Calculated properties

## H-elimination step cyclo[C(O)CHCH$_2$CHCHCHCHCH]* → cyclo[C(O)CCH$_2$CHCHCHCHCH]* + H* on an Rh(100) slab
RPBE//rev-vdW-DF2 results
remark: not checked against measurements
reaction energy for separately adsorbed reactants and products: 0.60 eV